Calculated properties

Within r2SCAN meta-GGA, Sc3Pt7Si4 (C2/m) is found to have a lightness (L*) of 75, a CIELAB a* of 0.00, a b* (CIELAB color) of 1 and a CIE 1976 a,b chroma of 1.
tetragonal RaIF (P4/nmm) was studied in r2SCAN shifted to the HSE06 gap+SOC, where its energy at which direct absorption first reaches 1 per micrometre equals 5.30 eV, its calculated absorption threshold measured from the band-gap energy equals 0.46 eV, its energy at which direct absorption first reaches 10 per micrometre equals 6.00 eV, its direct absorption coefficient at 589 nm equals 0.00 per μm and its ideal solar cell efficiency η (thickness L = 0.5 μm, direct absorption) equals 0.0 %.